| crystal | space group | system | theory | remark | defect formation energy [eV] |
|---|---|---|---|---|---|
| Nb14WZn | P4/mmm | neutral W-on-Nb antisite (site 1 of 5), 32-atom cell, from the pure elements | r²SCAN+SOC | doubtful: it includes the strain energy of another functional's geometry | 0.03 |